Computed values

r2SCAN+rVV10 run on P4/mcc TaTe4(100) on Fm-3m TaC(100) finished: work of separation = 0.78 J/m², shortest distance across = 2.96 Å, contact potential = 1.15 eV
a dielectric-dependent hybrid + spin-orbit coupling run on NaSbO3/YAl0.75Ga0.25O3 heterojunction, strained to NaSbO3 (001) (remark: this method failed a lab check: barrier for electrons) finished: electron barrier from the first layer into the second = 4.532 eV
HSE06 run on Pt/GaN junction, Pt(311) on GaN(10-10), with Mg_Ga at the interface, 2.02×10¹⁴ per cm² (remark: an idealized interface; the same calculation in r2SCAN failed its lab check on Si and Ge) finished: shift of the electron barrier (doped less clean) = 0.39 eV
r2SCAN with HSE06 band edges run on YNi3–GaAs (100) interface (remark: this method failed its lab check) finished: electron barrier = 0.02 eV, hole barrier = 1.21 eV
dielectric-dependent PBE0 run on amorphous Mg0.9Nb0.1O1.15/Si3Ge interface (remark: a learned potential made the glass; this method failed its lab check) finished: calculated insulator gap = 5.755 eV
r2SCAN with HSE06 band edges run on YAg–α-Ga2O3 (0001) interface (remark: this method failed its lab check) finished: electron barrier = -0.20 eV, hole barrier = 4.82 eV
r2SCAN+rVV10 with HSE06 band edges run on orthorhombic BaSiN2 (010)/cubic SrO (100) heterostructure finished: valence offset (film less substrate) = 2.38 eV, conduction offset (film less substrate) = 1.74 eV
a dielectric-dependent hybrid + spin-orbit coupling run on β-Al1.25In0.25Ga0.5O3/β-(Al0.125Ga0.875)2O3 heterojunction, strained to β-Ga2O3 (010) (remark: this method failed a lab check: barrier for holes) finished: hole barrier from the first layer into the second = -0.177 eV
r2SCAN+rVV10 run on cubic Si (110)/tetragonal AlGaAs2 (100) [zincblende (110)] heterostructure, fit 2 (remark: not checked against measurements) finished: valence offset (film less substrate) = 0.10 eV, conduction offset (film less substrate) = -0.52 eV
r2SCAN+rVV10 run on body-centered tetragonal In (101)/cubic CdS (110) interface (remark: this method failed a lab check: work of separation) finished: work of separation = 0.58 J/m²
r2SCAN+rVV10 run on Co(0001) on KCl(001) (rock salt structure) finished: spacing = 2.78 Å
r2SCAN+rVV10 run on CsCl-type NdHg (100)/orthorhombic CsCuO (110) interface finished: shortest distance across = 2.26 Å, interface dipole = 2.63 eV
r2SCAN with HSE06 band edges run on amorphous HfO2 with a largely disordered AlCd metal gate (remark: a learned potential made the glass; doubtful) finished: hole barrier = 4.444 eV
r2SCAN+rVV10 run on monoclinic NbTe2 (20-1)/trigonal SnS2 (0001) interface (remark: this method failed a lab check: work of separation) finished: work of separation = 0.29 J/m²
r2SCAN+rVV10 run on monoclinic Co2Al9 (001)/cubic PbSe (100) interface (remark: this method failed a lab check: work of separation) finished: work of separation = 1.12 J/m²
r2SCAN+rVV10 with HSE06 band edges run on cubic InAs (110)/rhombohedral NaScO2 (10-14) heterostructure finished: valence offset (film less substrate) = 2.04 eV, conduction offset (film less substrate) = -3.45 eV